First-principles data

| Crystal | Symmetry | Theory | Result |
|---|---|---|---|
| C10H6N2O4 | C2/c | r2SCAN+rVV10 | m<sub>e</sub>* (DOS) 8.7 m_0; effective DOS N<sub>c</sub> (T = 300 K) 6.5e+20 per cm³; splitting between the lowest and second-lowest conduction bands 0.05 eV; effective mass of a hole (m*<sub>h</sub>) 14 m_0; m*<sub>DOS</sub>,h 12 m_0; N<sub>v</sub> at 300 K 1e+21 per cm³ |
| BaYb<sub>2</sub>CoO<sub>5</sub> | No. 62 | r2SCAN+U | m<sub>e</sub>* (DOS) 12 m_0; effective DOS N<sub>c</sub> (T = 300 K) 1e+21 per cm³; splitting between the lowest CB and the next like-spin CB 0.00 eV; energy separation to the opposite-spin conduction band minimum 0.29 eV; effective mass of a hole (m*<sub>h</sub>) 1.8 m_0; m*<sub>DOS</sub>,h 3.4 m_0 |
| LiNiSnO<sub>4</sub> | No. 74 | r2SCAN+U | m<sub>e</sub>* (DOS) 3.4 m_0; effective DOS N<sub>c</sub> (T = 300 K) 1.5e+20 per cm³; splitting between the lowest CB and the next like-spin CB 0.00 eV; energy separation to the opposite-spin conduction band minimum 1.64 eV; effective mass of a hole (m*<sub>h</sub>) 2.1 m_0; m*<sub>DOS</sub>,h 1.8 m_0 |
| C<sub>19</sub>H<sub>16</sub>O<sub>2</sub> | No. 2 | r2SCAN+rVV10 | m<sub>e</sub>* (DOS) 7.0 m_0; effective DOS N<sub>c</sub> (T = 300 K) 4.6e+20 per cm³; splitting between the lowest and second-lowest conduction bands 0.04 eV; effective mass of a hole (m*<sub>h</sub>) 7.6 m_0; m*<sub>DOS</sub>,h 6.9 m_0; N<sub>v</sub> at 300 K 4.5e+20 per cm³ |
| Cs<sub>2</sub>Cu<sub>3</sub>VF<sub>12</sub> | No. 12 | r2SCAN+U | m<sub>e</sub>* (DOS) 4.3 m_0; effective DOS N<sub>c</sub> (T = 300 K) 2.2e+20 per cm³; splitting between the lowest CB and the next like-spin CB 0.07 eV; energy separation to the opposite-spin conduction band minimum 0.48 eV; effective mass of a hole (m*<sub>h</sub>) 16 m_0; m*<sub>DOS</sub>,h 9.1 m_0 |
| orthorhombic UNd2S5 | Pnma | r2SCAN | m<sub>e</sub>* (DOS) 0.48 m_0; effective DOS N<sub>c</sub> (T = 300 K) 8.3e+18 per cm³; splitting between the lowest CB and the next like-spin CB 0.14 eV; energy separation to the opposite-spin conduction band minimum 0.33 eV; effective mass of a hole (m*<sub>h</sub>) 3.0 m_0; m*<sub>DOS</sub>,h 2.4 m_0 |
| Rb<sub>3</sub>VF<sub>6</sub> | No. 12 | r2SCAN+U | m<sub>e</sub>* (DOS) 22 m_0; effective DOS N<sub>c</sub> (T = 300 K) 2.5e+21 per cm³; splitting between the lowest CB and the next like-spin CB 1.86 eV; energy separation to the opposite-spin conduction band minimum 1.25 eV; m*<sub>DOS</sub>,h 21 m_0; N<sub>v</sub> at 300 K 2.5e+21 per cm³ |
| LiBe2AlSe4 | I-42m | r2SCAN | m<sub>e</sub>* (DOS) 0.52 m_0; effective DOS N<sub>c</sub> (T = 300 K) 9.4e+18 per cm³; splitting between the lowest and second-lowest conduction bands 0.00 eV; effective mass of a hole (m*<sub>h</sub>) 0.81 m_0; m*<sub>DOS</sub>,h 2.1 m_0; N<sub>v</sub> at 300 K 7.8e+19 per cm³ |
| Mg<sub>3</sub>MnCl<sub>8</sub> | No. 166 | r2SCAN+U+rVV10 | m<sub>e</sub>* (DOS) 6.8 m_0; effective DOS N<sub>c</sub> (T = 300 K) 4.5e+20 per cm³; splitting between the lowest CB and the next like-spin CB 0.00 eV; effective mass of a hole (m*<sub>h</sub>) 2.1 m_0; m*<sub>DOS</sub>,h 3.2 m_0; N<sub>v</sub> at 300 K 1.4e+20 per cm³ |
| LaTiO<sub>3</sub> | No. 167 | r2SCAN+U | m<sub>e</sub>* (DOS) 2.4 m_0; effective DOS N<sub>c</sub> (T = 300 K) 9.3e+19 per cm³; splitting between the lowest CB and the next like-spin CB 0.00 eV; effective mass of a hole (m*<sub>h</sub>) 5.9 m_0; m*<sub>DOS</sub>,h 11 m_0; N<sub>v</sub> at 300 K 9.3e+20 per cm³ |
| C<sub>12</sub>H<sub>7</sub>Br<sub>3</sub>O | No. 2 | r2SCAN+rVV10 | m<sub>e</sub>* (DOS) 4.4 m_0; effective DOS N<sub>c</sub> (T = 300 K) 2.3e+20 per cm³; splitting between the lowest and second-lowest conduction bands 0.15 eV; effective mass of a hole (m*<sub>h</sub>) 10 m_0; m*<sub>DOS</sub>,h 8.4 m_0; N<sub>v</sub> at 300 K 6.1e+20 per cm³ |
| Na<sub>2</sub>Hg<sub>3</sub>S<sub>4</sub> | No. 61 | r2SCAN | m<sub>e</sub>* (DOS) 0.51 m_0; effective DOS N<sub>c</sub> (T = 300 K) 9.1e+18 per cm³; splitting between the lowest and second-lowest conduction bands 0.43 eV; effective mass of a hole (m*<sub>h</sub>) 1.4 m_0; m*<sub>DOS</sub>,h 3.4 m_0; N<sub>v</sub> at 300 K 1.6e+20 per cm³ |